IrAl (CsCl prototype), Σ3 (111)[1-10] symmetric tilt grain boundary, Ti on Al site, Γ = 1/0.62 atoms/nm² / RPBE (remark: not checked against measurements) / E_seg at the most stable segregation site, relative to a substitutional site in bulk IrAl (negative if bound) -0.84 eV